Calculated properties

| compound | space group | system | theory | remark | result |
|---|---|---|---|---|---|
| monoclinic Al3BN5Sc | Cm | keeping the GaAl3BN5 lattice | r²SCAN | - | calculated minimum direct band gap 3.012 eV |
| tetragonal Co5Si3U | P4/mmm | (001) in-plane biaxial strain of +0.75% | r²SCAN | doubtful: the cell isn't fully relaxed | electronic DOS in a window of about ±0.2 eV centered on the Fermi energy 0.480 states/eV per atom; degree of spin polarisation around EF -2.70 %; maximum site-projected spin moment 2.162 μ_B; strain energy Es 3.740 meV atom⁻¹; half-trace of the in-plane stress tensor (compression negative) 1.442 GPa |